TaCo6Zn(110) surface in #225; r2SCAN meta-GGA; E_surf: 2.5 J/m²
Sr2CrOsO6 in R-3, (01-18) surface; r2SCAN+U; E_surf: 1.6 J/m²
VRu3Si2(001) surface in #129; r2SCAN meta-GGA; E_surf: 1.8 J/m²
Ti3Sn(211) surface in #223; r2SCAN meta-GGA; E_surf: 1.7 J/m²
TiMo6Mn(11-20) surface in #166; DFT (PBEsol); E_surf: 3.0 J/m²
Sr2Ag2BiAs in Pmmn, (011) surface; r2SCAN+rVV10; E_surf: 0.8 J/m²
YZr2NbFe8(001) surface in #115; r2SCAN+rVV10; E_surf: 2.3 J/m²
weberite-type Ag2NiCrF7 in Imma, (110) surface; r2SCAN+U (remark: may be polar); E_surf: 0.7 J/m²